First-principles data

H₅O₂F [P2₁/m, #11] was studied in r2SCAN+rVV10, where its magnetization M equals 0.00 μB per atom.

Within DFT-r2SCAN, La₂Ca₂Sb₃ [I2₁3, #199] is found to have a magnetization M of 0.14 μB per atom.